Computed values

crystal & symmetry & case & theory & result \\
\hline
Ni₂Au₃Zn₂Ga & P4/nmm, tetragonal & - & r2SCAN & heat of formation -0.22 eV per atom \\
NaMg₂₃ON₇F₂₄ & P4mm, tetragonal & - & HSE06 & theoretical energy gap 4.99 eV \\
Rb₂GdScO₄ & P2/m, monoclinic & gap: HSE06, wavelength: 589, thickness: 500 & r2SCAN+rVV10 with independent particles and HSE06's gap, at 589 nm & index of refraction at λ = 589 nm (if hν is below the direct bandgap) 1.92; double refraction at 589 nm (if that is longer than the direct-gap wavelength) 0.084 \\
CuMnSe₂ (102) & I-42d, tetragonal & - & r2SCAN & specific surface energy 0.48 J m⁻² \\